DFT results

| Formula | Symmetry | Case | Method | Band gap calculated with the PBEsol functional [eV] |
|---|---|---|---|---|
| CaCu4P2 | R-3m | compare: structure | PBEsol | 0.00 |
| Zr2AlC MAX phase | P63/mmc | compare: mixture | PBEsol | 0.00 |
| SrCoSi3 | I4mm | compare: mixture | PBEsol | 0.00 |
| CaAg5P | P4/nmm | compare: mixture | PBEsol | 0.00 |